[r2SCAN+rVV10] adsorbate-free AlN(10-10), neutral Sc atom on Al's site, periodic surface cell, 1.23 nm²: bond-averaged d(Sc–host) for Sc in the surface atomic layer = 2.02 Å, average bond distance ⟨r⟩ to the surrounding host atoms for Sc in the second atomic plane = 2.06 Å, mean Sc–host bond distance with Sc in the 3rd atomic layer = 2.07 Å, mean length of the Sc atom's bonds to the host (in the fourth atomic layer) = 2.05 Å, average Sc–host bond length for Sc in the sixth atomic layer = 2.04 Å
[r2SCAN+rVV10] adsorbate-free InN(10-10), reaction Sc (adatom) + In (top layer) → Sc (top layer) + In (adatom) (incorporation of an adatom), periodic surface cell, 1.61 nm²: avg. Sc-substrate bond distance (adatom) = 1.98 Å, average distance from the top-layer Sc atom to its bonded host neighbors = 2.03 Å